First-principles data

| crystal | space group | functional | result |
|---|---|---|---|
| Mg3MnBr8 | R-3m | r2SCAN+U+rVV10 | formation enthalpy -1.60 eV/atom |
| RbNaZn2Sb2 | P-3m1 | r2SCAN+rVV10 | average QTAIM atomic volume of Rb 30.1 Å³; average QTAIM atomic volume of Na 10.0 Å³; average QTAIM atomic volume of Zn 21.9 Å³; average QTAIM atomic volume of Sb 44.2 Å³ |